crystal, symmetry, method, remark, result
Sc3Pd2, P4/mbm, r²SCAN, -, interband ε2 (0.5 eV) 110; interband ε2 (0.75 eV) 59; interband ε2 (1 eV) 36; interband ε2 (1.25 eV) 33; interband ε2 (1.5 eV) 22; interband ε2 (2 eV) 12
magnesium ruthenium boride (MgRuB4), #55, r²SCAN, -, reflectance (450 nm) 39 %; reflectance (550 nm) 45 %; reflectance (633 nm) 44 %; reflectance (650 nm) 44 %
intermetallic CoNi2, #15, r²SCAN, "metallic, and in good metals electrons carry most of the heat", bulk over shear modulus 2.09; longitudinal sound speed 6.26 km/s; transverse sound speed 3.38 km/s; mean sound speed 3.78 km/s; Debye temperature 512 K; minimum lattice thermal conductivity 1.5 W/(m K)
RbNaCeO3, P21/m, r²SCAN, -, nearest neighbours (Ce–O) 2.13 Å; nearest neighbours (Na–O) 2.31 Å; nearest neighbours (Rb–O) 2.74 Å